sX-LDA gives a (010) film of SrTa2O6 (about 8 Å thick (on the ordered crystal's own axes), with Sb for the outermost Ta) a calculated smallest direct gap of 3.945 eV. r2SCAN meta-GGA gives intermetallic FeRh4 (I4/mmm) (remark: not the ground state) a lattice constant a of 2.708 Å, a lattice constant c of 18.46 Å, a density of 11.46 g/cm³, a mean distance to the nearest neighbour of 2.631 Å and a shortest distance between two atoms of 2.608 Å. BEEF-vdW predicts that a (001) thin film of intermetallic YCoAl2 (thickness ≈ 14 Å, Ge substituted for the outermost Al) has a work function of 4.41 eV. r2SCAN meta-GGA predicts that a V_Ge[0] center in barium gold silver germanide BaAuAgGe2 (I-4m2) (25-site supercell) has a mean outward shift of the defect site's first shell of neighbours of 0.385 Å and a largest shift of a host atom of 0.485 Å. vdW-DF-C09 gives a neutral H interstitial in Sc2HfS4 (Cmmm) (28-atom cell, from the pure elements) (remark: doubtful: it includes the strain energy of another functional's geometry) a formation energy of 0.51 eV. r2SCAN+rVV10 gives a Ta_Nb center (site 2 of 2) in ordered NbMoS1.5Se2.5 (P3m1) (substituted fraction x = 1/6) a substitution energy of 0.11 eV. MACE-MPA-0 (machine-learned potential) gives the (10-10) surface of EuCdSn (P63mc) (4.2 Å film) a surface energy of 0.76 J/m2. HSE03 predicts that a (001) thin film of intermetallic SrPd4Bi2 (thickness ≈ 11 Å, indices referred to the ordered cell) has a work function of 3.91 eV. DFT (PBEsol) predicts that a V_Ba[0] center (site 2 of 2) in barium titanium lead oxide Ba3Ti2PbO9 (P-3m1) (30-site supercell) (remark: doubtful: the cell isn't fully relaxed) has a net spin moment of the cell of 0.486 μB and a largest spin moment on one atom of 0.071 μB. DFT-LDA gives a neutral Ga vacancy in BiGaO3 (P21/c) (40-atom cell, from the pure elements) (remark: doubtful: it includes the strain energy of another functional's geometry) a formation energy of 7.80 eV. r2SCAN meta-GGA predicts that the (100) face of barium platinum silicide BaPt4Si4 (I4/m) (12.7-Å-thick slab) (remark: doubtful) has a density of states within about 0.2 eV of the Fermi level of 0.315 states/eV per atom. DFT (PBEsol) gives Ru4IrCo5 (P3m1) an elastic constant C13 of 158.5 GPa, an elastic constant C33 of 502.7 GPa, an elastic constant C44 of 122.0 GPa, a largest spin moment on one atom of 1.698 μB and a Poisson's ratio (Hill average) of 0.277. HSE06 hybrid DFT predicts that a (101) film of PdAuAl4 (about 14 Å thick ({111} on the underlying cubic axes), with Sn for the outermost Al) has a density of states within about 0.2 eV of the Fermi level of 0.378 states/eV per atom. HSE06 hybrid DFT gives the (001) face of calcium silver fluoride CaAgF4 (I41/a) (10.1-Å-thick slab) a calculated band gap of 0.00 eV. DFT (PBEsol) gives a Sc_Pu center (next to 6 B, 2 Pu and 12 Rh) in plutonium iridium rhodium boride Pu2Ir3Rh3B4 (P6/mmm) (substituted fraction x = 1/4) a lattice constant a of 5.440 Å, a lattice constant c of 12.11 Å, a mean distance from the doped site to its 20 nearest neighbours of 3.097 Å and a change in volume per atom of -0.720 %. DFT-LDA gives Ag6SbAsO8 (P23) (remark: doubtful: it includes the strain energy of another functional's geometry) a formation energy of -0.67 eV/atom.